Calculated properties

r2SCAN+rVV10 gives a HfZrO4(10-2) [P21]/Al(111) [Fm-3m] junction (remark: this method missed its lab check) an ion-clamped dielectric constant of the film perpendicular to its plane of 4.85.

r2SCAN+rVV10 with HSE06 band edges gives the NdAlO3(10-11) [R-3c]/RuP2(010) [Pnnm] interface (remark: 4f levels left out) a valence-band offset (NdAlO3 minus RuP2) of -1.82 eV and a conduction-band offset (NdAlO3 minus RuP2) of 2.81 eV.

r2SCAN+rVV10 predicts that I4/mmm NbGa3(001) on Fm-3m CdO(100) has a shortest interatomic distance across the interface of 1.93 Å and a dipole-induced potential shift at the interface of 0.54 eV.

r2SCAN with HSE06 band edges predicts that N-terminated diamond(110) covered by V3Pd (remark: this method failed its lab check) has an electron barrier height of 2.57 eV and a hole barrier height of 2.73 eV.

r2SCAN+rVV10 with HSE06 band edges gives the Ga2S3(010) [Cc]/AgScO2(11-20) [R-3m] interface a valence-band offset (Ga2S3 minus AgScO2) of 1.17 eV and a conduction-band offset (Ga2S3 minus AgScO2) of 0.62 eV.

r2SCAN+rVV10 gives a MnPt(110) [P4/mmm]/Nd2O2Te(102) [I4/mmm] junction a shortest interatomic distance across the interface of 1.97 Å and a dipole-induced potential shift at the interface of 1.37 eV.

r2SCAN with HSE06 band edges predicts that Si(110) covered by CrSi, with interfacial Ga (remark: this method failed its lab check) has an electron barrier height of 0.56 eV and a hole barrier height of 0.56 eV.

r2SCAN+rVV10 gives a Fe4N(100) [Pm-3m]/Ba3GeO(010) [Pnma] junction a shortest interatomic distance across the interface of 1.91 Å and a dipole-induced potential shift at the interface of 1.93 eV.